PET-OMat-S (machine-learned potential) predicts that monoclinic AgAu2Pd4 (C2) (ordered, space group C2) has a vt (polycrystal) of 1.621 km/s and an elastic Debye temperature θD of 214.9 K.
HSE06 predicts that ReNi5Al (P4/mmm) has a vt (polycrystal) of 2.109 km/s and an elastic Debye temperature θD of 308.5 K.